PBEsol predicts that Pt4GaSn (space group P4/mmm) has an elastic constant C44 of 48.42 GPa, a Drude plasma energy (mean over directions) of 7.542 eV, a Drude plasma energy (in the basal plane) of 7.400 eV, a Drude plasma energy (along c) of 7.817 eV, a resistivity times mean free path, ρλ (mean over directions) of 9.331 10⁻¹⁶ Ω m² and a resistivity times mean free path, ρλ (in the basal plane) of 9.565 10⁻¹⁶ Ω m².